Calculated properties

the formation of Mo(acac)* and CH3C(O)CC(CH3)O* from the adsorbed acetylacetonato complex Mo(CH3C(O)CC(CH3)O)(acac) on Mo(110) (acac: acetylacetonate) was studied in optB88-vdW//rev-vdW-DF2 (remark: the same calculation in rev-vdW-DF2 missed its lab check; the barrier may be too low, as DFT didn't follow the whole path; the barrier may be far too high, as the path may not begin at the reactant's lowest pose; DFT didn't follow the whole path), where its E_a from the adsorbed reactant equals 1.67 eV.
the reaction N2H4* → NH2NH* + H* on Rh(111) precovered with 7.9 NH per nm² (1.01 nm² cell) was studied in RPBE//rev-vdW-DF2 (remark: the layer rearranges into a higher form than its reference, and a lower one may exist; the reactant is unbound in this method, so this means little), where its E_a from the adsorbed reactant equals 1.37 eV.
the dissociation step *CHNH → *CH + *NH on the (0001) facet of Ru was studied in rev-vdW-DF2 (remark: this method missed its lab check), where its E_a from the adsorbed reactant equals 0.85 eV.
Within r2SCAN+rVV10//rev-vdW-DF2, Ir(cyclo[C(CHCH3)CHCHCHCH])(chd)* → Ir(chd)* + cyclo[C(CHCH3)CHCHCHCH]* on Ir(111) (chd: 1,3-cyclohexadiene) (remark: the same calculation in rev-vdW-DF2 missed its lab check) is found to have an E_a from the adsorbed reactant of 0.59 eV.